Simulation summary

Calculations on H at an interstitial site in low-density amorphous InGaZnO4, ρ = 4.75 g cm⁻³ (sample mean) with HSE06 (relaxed in HSE06) (remark: a learned potential made the glass; not checked against measurements; the RPA puts such levels lower in energy) yield a charge transition level ε(+1/-1) below the CBM using the lowest-energy site of each charge state (-1 state restricted to the hydride) of -0.52 eV and an E_CBM − ε(+1/-1), each charge state in its own ground-state site of -0.20 eV.